Relaxed structures from a DFT study of Ca at the coincidence interface of Cu(111) with N-terminated TiN(111)

They can include metastable forms and reference structures, such as a clean host or a free molecule. Learned potentials proposed many of the starting structures, and made any amorphous part.

A slab (CaCu83N36Ti27), relaxed in r2SCAN with the first 30 atoms held:
147
Lattice="7.5849 4.3791 0 -7.5849 4.3791 0 0 0 34.14" pbc="T T F"
Ti -0.851 1.46 12.562
Ti -3.37 2.925 12.562
Ti 1.687 2.925 12.562
Ti -5.908 4.39 12.562
Ti -0.851 4.39 12.562
Ti 4.206 4.39 12.562
Ti -3.38 5.839 12.562
Ti 1.677 5.839 12.562
Ti -0.842 7.304 12.562
N -5.062 2.925 13.506
N -0.005 2.925 13.506
N 5.052 2.925 13.506
N -0.005 0.006 13.638
N -2.534 1.465 13.649
N 2.523 1.465 13.649
N -2.534 4.385 13.638
N 2.523 4.385 13.638
N -0.005 5.844 13.649
Cu -1.256 0.756 15.253
Cu -2.558 2.927 15.253
Cu 2.499 2.927 15.253
Cu -6.316 5.093 15.253
Cu -3.784 5.134 15.253
Cu -1.259 5.093 15.253
Cu 1.273 5.135 15.253
Cu 3.798 5.093 15.253
Cu -0.029 7.306 15.253
Cu -5.062 2.925 15.401
Cu -0.005 2.925 15.401
Cu 5.052 2.925 15.401
N -0.005 0.006 6.5
N -2.534 1.466 6.5
N 2.523 1.466 6.501
N -5.062 2.925 6.5
N -0.005 2.925 6.501
N 5.051 2.925 6.5
N -2.534 4.385 6.5
N 2.523 4.385 6.5
N -0.005 5.845 6.5
Ti 0.837 1.466 7.309
Ti -1.691 2.925 7.308
Ti 3.366 2.925 7.308
Ti -4.219 4.385 7.308
Ti 0.837 4.385 7.308
Ti 5.894 4.385 7.308
Ti -1.691 5.845 7.308
Ti 3.366 5.845 7.308
Ti 0.837 7.304 7.308
N -0.848 1.464 8.845
N -3.375 2.925 8.845
N 1.681 2.925 8.845
N -5.905 4.385 8.845
N -0.848 4.385 8.845
N 4.208 4.385 8.845
N -3.377 5.844 8.845
N 1.68 5.844 8.845
N -0.847 7.304 8.845
Ti -0.005 0.004 9.991
Ti -2.533 1.464 9.991
Ti 2.524 1.464 9.991
Ti -5.061 2.924 9.993
Ti -0.005 2.924 9.992
Ti 5.052 2.924 9.992
Ti -2.533 4.384 9.991
Ti 2.524 4.384 9.991
Ti -0.005 5.843 9.991
N 0.838 1.465 11.236
N -1.69 2.924 11.236
N 3.366 2.925 11.236
N -4.219 4.384 11.236
N 0.838 4.384 11.236
N 5.894 4.384 11.236
N -1.69 5.844 11.236
N 3.366 5.844 11.236
N 0.838 7.304 11.236
Cu -0.005 0.006 17.307
Cu -2.532 4.385 17.306
Cu 2.524 4.385 17.308
Cu -1.282 2.196 17.352
Cu 1.265 2.184 17.354
Cu 3.776 2.196 17.353
Cu -5.054 4.398 17.353
Cu 0.004 4.395 17.353
Cu 5.058 4.395 17.354
Cu -1.263 6.564 17.353
Cu 1.247 6.576 17.352
Cu 3.793 6.564 17.353
Cu -2.536 1.465 19.421
Cu -0.007 1.461 19.408
Cu 2.523 1.469 19.425
Cu -6.329 3.66 19.405
Cu -3.792 3.659 19.405
Cu -1.271 3.657 19.405
Cu 1.266 3.656 19.41
Cu 3.782 3.657 19.41
Cu 6.319 3.656 19.406
Cu -2.534 5.84 19.408
Cu -0.003 5.845 19.421
Cu 2.522 5.841 19.408
Cu -1.271 0.735 21.476
Cu 1.26 0.74 21.48
Cu -5.06 2.931 21.467
Cu -2.531 2.928 21.473
Cu 0 2.926 21.471
Cu 2.525 2.928 21.492
Cu 5.051 2.926 21.472
Cu -3.795 5.119 21.481
Cu -1.265 5.114 21.476
Cu 1.264 5.115 21.481
Cu 3.786 5.114 21.481
Cu -0.003 7.307 21.473
Cu -0.005 0.008 23.533
Cu -3.798 2.197 23.531
Cu -1.267 2.197 23.532
Cu -5.061 4.393 23.545
Cu -2.533 4.388 23.533
Cu 0.002 4.383 23.545
Cu 5.047 4.383 23.546
Cu -1.27 6.576 23.531
Cu 1.262 6.576 23.532
Cu 1.262 2.199 23.558
Cu 3.786 2.199 23.558
Cu 2.524 4.383 23.56
Cu -2.52 1.471 25.587
Cu 0.002 1.471 25.594
Cu 2.527 1.488 25.646
Cu -3.796 3.65 25.588
Cu 1.28 3.649 25.648
Cu 3.776 3.65 25.646
Cu -6.319 3.65 25.588
Cu -1.271 3.665 25.588
Cu 6.326 3.666 25.588
Cu 2.527 5.844 25.594
Cu -2.533 5.85 25.594
Cu -0.01 5.851 25.587
Cu -0.051 2.92 27.617
Cu -6.355 5.08 27.617
Cu -3.764 5.079 27.618
Cu 1.244 5.164 27.618
Cu 3.807 5.163 27.617
Cu -2.483 7.3 27.617
Cu -1.273 0.735 27.658
Cu -5.059 2.936 27.657
Cu -2.531 2.928 27.653
Cu -1.26 5.114 27.657
Cu -0.003 7.307 27.653
Ca 2.525 2.928 28.927

A slab (CaCu83N36Ti27), relaxed in r2SCAN with the first 30 atoms held:
147
Lattice="7.5849 4.3791 0 -7.5849 4.3791 0 0 0 34.14" pbc="T T F"
Ti -0.851 1.46 12.562
Ti -3.37 2.925 12.562
Ti 1.687 2.925 12.562
Ti -5.908 4.39 12.562
Ti -0.851 4.39 12.562
Ti 4.206 4.39 12.562
Ti -3.38 5.839 12.562
Ti 1.677 5.839 12.562
Ti -0.842 7.304 12.562
N -5.062 2.925 13.506
N -0.005 2.925 13.506
N 5.052 2.925 13.506
N -0.005 0.006 13.638
N -2.534 1.465 13.649
N 2.523 1.465 13.649
N -2.534 4.385 13.638
N 2.523 4.385 13.638
N -0.005 5.844 13.649
Cu -1.256 0.756 15.253
Cu -2.558 2.927 15.253
Cu 2.499 2.927 15.253
Cu -6.316 5.093 15.253
Cu -3.784 5.134 15.253
Cu -1.259 5.093 15.253
Cu 1.273 5.135 15.253
Cu 3.798 5.093 15.253
Cu -0.029 7.306 15.253
Cu -5.062 2.925 15.401
Cu -0.005 2.925 15.401
Cu 5.052 2.925 15.401
Ca 1.681 2.925 4.897
N 0.007 0.027 6.502
N -2.535 1.468 6.473
N 2.496 1.512 6.466
N -5.059 2.925 6.473
N 0.049 2.925 6.466
N 5.027 2.925 6.503
N 2.496 4.338 6.466
N -2.535 4.382 6.473
N 0.007 5.824 6.502
Ti -1.694 2.925 7.311
Ti -4.217 4.381 7.311
Ti 5.894 4.385 7.331
Ti -1.691 5.844 7.331
Ti 3.368 5.847 7.311
Ti 0.839 7.304 7.331
Ti 0.821 1.436 7.443
Ti 3.4 2.925 7.443
Ti 0.821 4.414 7.442
N -0.85 1.47 8.807
N -3.375 2.925 8.783
N 1.682 2.925 8.848
N -5.9 4.387 8.807
N -0.85 4.381 8.807
N 4.204 4.39 8.807
N -3.381 5.84 8.807
N 1.685 5.842 8.807
N -0.847 7.305 8.813
Ti -2.532 1.463 9.995
Ti 2.524 1.463 10.025
Ti -5.064 2.925 9.996
Ti -0.006 2.925 10.025
Ti 5.062 2.924 10.014
Ti -2.532 4.387 9.994
Ti 2.524 4.386 10.025
Ti 7.575 4.375 10.014
Ti -0.01 5.853 10.014
N 0.837 1.463 11.241
N -1.694 2.924 11.234
N 3.369 2.924 11.241
N -4.217 4.38 11.234
N 0.836 4.386 11.241
N 5.893 4.386 11.237
N -1.692 5.842 11.237
N 3.369 5.848 11.234
N 0.841 7.303 11.237
Cu -2.535 4.378 17.306
Cu 2.521 4.378 17.308
Cu 7.578 4.378 17.307
Cu -1.284 2.189 17.352
Cu 1.263 2.178 17.354
Cu 3.773 2.189 17.353
Cu -5.056 4.39 17.354
Cu 0.001 4.389 17.354
Cu 5.057 4.389 17.355
Cu -1.265 6.557 17.353
Cu 1.245 6.569 17.352
Cu 3.791 6.557 17.353
Cu -0.011 1.448 19.407
Cu 2.52 1.454 19.425
Cu -3.795 3.646 19.407
Cu -1.275 3.645 19.407
Cu 1.261 3.644 19.41
Cu 3.78 3.646 19.41
Cu -2.538 5.827 19.408
Cu -0.007 5.833 19.422
Cu 2.518 5.828 19.408
Cu 5.046 5.833 19.422
Cu -1.268 8.022 19.407
Cu 1.252 8.026 19.407
Cu -2.536 2.909 21.477
Cu -0.006 2.907 21.472
Cu 2.521 2.909 21.486
Cu -6.331 5.1 21.481
Cu -3.798 5.099 21.481
Cu -1.27 5.096 21.476
Cu 1.259 5.098 21.481
Cu 3.782 5.098 21.481
Cu 6.311 5.096 21.475
Cu -2.537 7.287 21.472
Cu -0.008 7.289 21.477
Cu 2.521 7.291 21.466
Cu -1.272 2.172 23.537
Cu -5.064 4.373 23.541
Cu -2.532 4.366 23.539
Cu 0 4.36 23.541
Cu 5.043 4.361 23.541
Cu -1.272 6.551 23.537
Cu 1.26 6.557 23.537
Cu 3.781 6.558 23.537
Cu -0.012 8.745 23.538
Cu 1.259 2.177 23.552
Cu 2.521 4.362 23.553
Cu -3.801 6.556 23.552
Cu 0.001 1.448 25.598
Cu 2.521 1.467 25.638
Cu -3.803 3.634 25.588
Cu -1.268 3.633 25.588
Cu 1.278 3.621 25.638
Cu 3.765 3.621 25.636
Cu -2.545 5.826 25.598
Cu -0.008 5.819 25.587
Cu 2.52 5.812 25.598
Cu 5.049 5.819 25.586
Cu -1.275 8.013 25.588
Cu 1.259 8.014 25.588
Cu -2.538 2.9 27.642
Cu -0.033 2.898 27.608
Cu -6.344 5.069 27.608
Cu -3.789 5.069 27.61
Cu -1.272 5.087 27.637
Cu 1.244 5.111 27.61
Cu 3.793 5.111 27.607
Cu 6.309 5.088 27.634
Cu -2.514 7.277 27.608
Cu -0.01 7.279 27.643
Cu 2.519 7.282 27.637
